Calculated properties

crystal, space group, system, method, remark, result
the gas-phase reaction GaHI2 → GaHI + I, -, -, a collision-limit estimate on ωB97M(2)//PBE0-D3(BJ), not checked against measurements, common logarithm of an upper bound on the high-pressure-limit rate constant in s⁻¹ at 200 °C -16.1; common logarithm of an upper bound on the high-pressure-limit rate constant in s⁻¹ at 300 °C -10.4; common logarithm of an upper bound on the high-pressure-limit rate constant in s⁻¹ at 400 °C -6.3
low-density a-InGaZnO₄ (ρ = 5.53 g/cm³), -, "O atom (neighbours Zn at 1.95 Å (which has 3 O), Zn at 1.95 Å (4 O), In at 2.08 Å (5 O); 3.38 Å from the defect) at an O vacancy (charge 0; the missing O was bonded to 1 In, 1 Ga and 2 Zn; nearest metals In at 1.9 Å, Zn at 2.0 Å, Zn at 2.2 Å, Ga at 2.3 Å and Zn at 3.6 Å)", LAK ΔSCF on r²SCAN geometries, not checked against measurements; a learned potential made the glass, ΔBE(O 1s) relative to the O mean in the defect-free film -0.92 eV
amorphous In-Ga-Zn oxide (In:Ga:Zn = 1:1:2), -, "Ga atom (bonded to 5 O; 3.65 Å from the defect) at interstitial H (charge -1; as a hydroxyl; nearest metals Zn at 2.4 Å, Zn at 2.4 Å, Zn at 2.5 Å, Ga at 2.8 Å and In at 3.0 Å)", r2SCAN, "such values missed their lab check; a learned potential made the glass; it may ionize in a larger cell; metals trap two of the electrons, and in HSE06 such forms are almost never as stable as charge +1", quadrupole interaction constant C_Q of the ⁷¹Ga nucleus -16.8 MHz; EFG asymmetry parameter η 0.85
bare W(110) surface, -, "reaction Si2Cl6 → Si(SiCl3)Cl2* + Cl* at a full inhibitor layer of aniline (bound by aniline → C6H6N* + ½ H2; 2.0 per nm²), surface cell area 1.48 nm²", r²SCAN+rVV10, not checked against measurements; other bonds change too, "ΔE, separated reactants → adsorbed products -2.54 eV"
gaseous BMeEt, -, name: ethyl(methyl)boron, ωB97M-V without VV10//ωB97X-D3(BJ), -, μ 1.11 D
the reaction cyclo[CH2CH2CHCHCH2CHCHCH]* → cyclo[CH2CHCHCHCH2CHCHCH]* + H* on Rh(111), -, -, harmonic transition-state theory on RPBE//rev-vdW-DF2, -, "decadic logarithm of the forward rate coefficient in s⁻¹ at 200 °C 8.4; decadic logarithm of the forward rate coefficient in s⁻¹ at 300 °C 9.2; decadic logarithm of the forward rate coefficient in s⁻¹ at 400 °C 9.8; common logarithm of the rate constant of the back reaction in s⁻¹ per site, at 300 °C and unit coverages 6.1"
H-covered Si(111), -, "reaction SiHCl(g) + H* → SiH2Cl* (insertion in a surface bond) at a surface Si atom, 1.15 nm² cell", rev-vdW-DF2//r²SCAN+rVV10, not checked against measurements, barrier height ΔE‡ referenced to the adsorbed reactant state 0.04 eV; barrier height measured from the separated reactants -0.64 eV; reverse barrier 1.67 eV
MoSi₂, No. 139, "substrate-free layer, 1.17 nm thick, parallel to the (001) plane, 9 atomic layers thick, terminated on each side by Si 1.29 Å above the next Mo plane before relaxation, ordered top-side H adsorption at 9.7×10¹⁴ atoms/cm², [010] transport at 300 K, resolved by projection onto atom-centered spheres", r2SCAN, -, fraction of the ballistic conductance carried by layer 6 from the top (Si) 1.0 %; fraction of the ballistic conductance carried by layer 7 from the top (Si) 0.7 %; fraction of the ballistic conductance carried by layer 8 from the top (Mo) 24.2 %; fraction of the ballistic conductance carried by layer 9 from the top (Si) 7.9 %